First-principles data

When an Ar_i center in ordered Mg0.125Zn0.875Se [F-43m] (an ordered alloy, with the pure elements as reservoirs) is calculated with r²SCAN with HSE06 band edges (remark: a lower state may be missing; not checked against measurements), the defect formation energy at mid-gap is 3.60 eV and the equilibrium charge state for a mid-gap Fermi level is 0.00 e.
We ran r²SCAN+rVV10 with HSE06 band edges on an Ag_Pb center in rock-salt lead(II) selenide (with the pure elements as reservoirs) (remark: not checked against measurements) and found that its defect formation energy at mid-gap is 1.16 eV and its equilibrium charge state for a mid-gap Fermi level is -1 e.
We ran rev-vdW-DF2 with HSE06 band edges on an Er-on-Pb substitution in tetragonal lead titanate (with the pure elements as reservoirs) (remark: the guest's 4f shell is frozen; not checked against measurements) and found that its defect formation energy at mid-gap is -5.53 eV and its equilibrium charge state for a mid-gap Fermi level is 1 e.
When B on Zn's site in zinc-blende ZnS [F-43m] (with the pure elements as reservoirs) is calculated with r²SCAN with HSE06 band edges (remark: not checked against measurements), the defect formation energy at mid-gap is 2.35 eV and the equilibrium charge state for a mid-gap Fermi level is 1 e.
When a Gd_Zn center in ordered Mg0.25Zn0.75Se [P-43m] (an ordered alloy, with the pure elements as reservoirs) is calculated with r²SCAN with HSE06 band edges (remark: the guest's 4f shell is frozen; not checked against measurements), the defect formation energy at mid-gap is -2.01 eV and the equilibrium charge state for a mid-gap Fermi level is 1 e.
When a Cu_Zr center in ordered Hf0.5Zr0.5O2 [Cmmm] (with the pure elements as reservoirs) is calculated with HSE06 (remark: a hybrid suits this metal reservoir poorly; not checked against measurements), the defect formation energy at mid-gap is 9.06 eV, the equilibrium charge state for a mid-gap Fermi level is -2 e, the formation energy (charge +3, Fermi level at VBM) is 10.83 eV, the formation energy (charge +2, Fermi level at VBM) is 11.01 eV, the formation energy (charge 0, Fermi level at VBM) is 12.32 eV and the formation energy (charge -1, Fermi level at VBM) is 12.99 eV.
When Sc on Si's site in ZrSiO4 [I41/amd] (with the pure elements as reservoirs) is calculated with rev-vdW-DF2 with HSE06 band edges (remark: not converged with the cell's size; not checked against measurements), the defect formation energy at mid-gap is 1.07 eV and the equilibrium charge state for a mid-gap Fermi level is -1 e.
When an Er_Zn center in ordered ZnSe0.25S0.75 [P-43m] (an ordered alloy, with the pure elements as reservoirs) is calculated with rev-vdW-DF2 with HSE06 band edges (remark: the guest's 4f shell is frozen; not checked against measurements), the defect formation energy at mid-gap is -1.53 eV and the equilibrium charge state for a mid-gap Fermi level is 1 e.